formula & space group & theory & result \\
\hline
Ag3AsS4 & No. 218 & DFT-r2SCAN & occupied S 3p band centre relative to the VBM -3.60 eV \\
K3TaI2Cl6 & C2/m & r²SCAN+rVV10 & occupied Cl 3p band centre relative to the VBM -3.25 eV \\
AgBaGdSSe2 & No. 63 & r²SCAN+rVV10 & occupied Gd 4f band centre relative to the VBM -4.73 eV; 4p orbital population per Se atom (occupied states) 5.0; occupied Se 4p band centre relative to the VBM -1.93 eV; 3p orbital population per S atom (occupied states) 5.0; occupied S 3p band centre relative to the VBM -2.74 eV \\
CeMnNa2Se4 & No. 10 & DFT-r2SCAN & occupied Se 4p band centre relative to the VBM -2.21 eV \\
Ge2SeTe & No. 166 & DFT-r2SCAN & occupied Te 5p band centre relative to the VBM -3.34 eV; 4p orbital population per Se atom (occupied states) 4.3; occupied Se 4p band centre relative to the VBM -3.66 eV \\
Cl6Cs2GdNa double perovskite & - & r²SCAN+rVV10 & occupied Cl 3p band centre relative to the VBM -0.95 eV \\
SrBiCuSe3 & P21/m & r²SCAN+rVV10 & occupied Se 4p band centre relative to the VBM -3.11 eV \\
As3Ga4P & No. 215 & DFT-r2SCAN & occupied As 4p band centre relative to the VBM -3.00 eV; 3p orbital population per P atom (occupied states) 3.7; occupied P 3p band centre relative to the VBM -3.34 eV \\
AgBr6InNa2 & No. 146 & r²SCAN+rVV10 & occupied Br 4p band centre relative to the VBM -1.88 eV \\
BaCuSiTe3 & Pc & r²SCAN+rVV10 & occupied Te 5s band centre relative to the VBM -10.76 eV; 5p orbital population per Te atom (occupied states) 4.7; occupied Te 5p band centre relative to the VBM -2.26 eV \\
Ag3GaS3 & No. 14 & DFT-r2SCAN & occupied S 3p band centre relative to the VBM -3.20 eV \\
Br2Cl6Ga2Mg & No. 147 & r²SCAN+rVV10 & occupied Cl 3p band centre relative to the VBM -2.61 eV \\
CuCrP2S6 & P21/c & r²SCAN+rVV10 & occupied S 3p band centre relative to the VBM -3.04 eV \\
Ac2S6Tl3Y & No. 12 & r²SCAN+rVV10 & occupied Ac 5f band centre relative to the VBM -3.14 eV; 3p orbital population per S atom (occupied states) 4.7; occupied S 3p band centre relative to the VBM -2.13 eV \\
B12H12IRb3 & No. 166 & DFT-r2SCAN & occupied I 5p band centre relative to the VBM -0.24 eV \\
Cl4Cs2I2U & No. 139 & r²SCAN+U & occupied I 5p band centre relative to the VBM -1.04 eV; 3p orbital population per Cl atom (occupied states) 5.4; occupied Cl 3p band centre relative to the VBM -2.53 eV \\
C14H12Br2S3 & No. 18 & r²SCAN+rVV10 & occupied Br 4p band centre relative to the VBM -2.66 eV \\
Cu2GeS4Sr & No. 121 & DFT-r2SCAN & occupied S 3p band centre relative to the VBM -4.03 eV \\
S2TeY2 & No. 164 & r²SCAN+rVV10 & occupied S 3p band centre relative to the VBM -2.71 eV \\
Au4S3Tl2 & No. 59 & DFT-r2SCAN & occupied S 3p band centre relative to the VBM -3.27 eV \\
AsKNa2S4 & No. 121 & r²SCAN+rVV10 & occupied S 3p band centre relative to the VBM -1.49 eV \\
RbScVBr6 & P-31c & r²SCAN+U+rVV10 & occupied Br 4p band centre relative to the VBM -2.87 eV \\
Br2Cs5S4Ta & No. 38 & r²SCAN+rVV10 & occupied Br 4p band centre relative to the VBM -1.42 eV \\
K3S4Sb & No. 217 & r²SCAN+rVV10 & occupied S 3p band centre relative to the VBM -1.18 eV \\
C2H6AlBr3Te & No. 57 & r²SCAN+rVV10 & occupied Te 5s band centre relative to the VBM -10.16 eV; 5p orbital population per Te atom (occupied states) 3.6; occupied Te 5p band centre relative to the VBM -2.10 eV; 4p orbital population per Br atom (occupied states) 5.4; occupied Br 4p band centre relative to the VBM -1.62 eV \\
MnAl2I2Br6 & C2/m & r²SCAN+U+rVV10 & occupied Br 4p band centre relative to the VBM -2.35 eV \\
In2STe3Zn & No. 1 & r²SCAN+rVV10 & occupied Te 5s band centre relative to the VBM -10.77 eV; 5p orbital population per Te atom (occupied states) 4.5; occupied Te 5p band centre relative to the VBM -2.18 eV; 3p orbital population per S atom (occupied states) 4.8; occupied S 3p band centre relative to the VBM -2.97 eV \\
CaCuLuSe3 & No. 63 & DFT-r2SCAN & occupied Se 4p band centre relative to the VBM -3.05 eV \\
BiCsHgTe3 & No. 63 & r²SCAN+rVV10 & occupied Hg 5d band centre relative to the VBM -6.53 eV; 5s orbital population per Te atom (occupied states) 1.9; occupied Te 5s band centre relative to the VBM -10.24 eV; 5p orbital population per Te atom (occupied states) 4.7; occupied Te 5p band centre relative to the VBM -1.49 eV \\
RbLaS2 & R-3m & r²SCAN+rVV10 & occupied S 3p band centre relative to the VBM -0.91 eV \\
GaIrSe3 & No. 11 & r²SCAN+rVV10 & occupied Se 4p band centre relative to the VBM -3.46 eV \\
Ag2Cs2S4Th & No. 12 & r²SCAN+rVV10 & occupied Th 5f band centre relative to the VBM -1.59 eV; 3p orbital population per S atom (occupied states) 4.9; occupied S 3p band centre relative to the VBM -2.32 eV \\